With hybrid DFT (HSE06), we obtain for Mg38GeO40 (P1) a calculated band gap of 6.1 eV.
Calculations on PrRu2Si2 (I4/mmm) with DFT (r2SCAN) yield a spin polarisation of the current, negative for the minority spin of 0.00 %, a lowest plasma frequency of any direction of 3.92 eV, a highest plasma frequency of any direction of 5.94 eV, a resistivity times mean free path of 14.4 10⁻¹⁶ Ω m², a resistivity times mean free path, along the best axis of 9.7 10⁻¹⁶ Ω m² and a resistivity times mean free path, along the worst axis of 18.9 10⁻¹⁶ Ω m².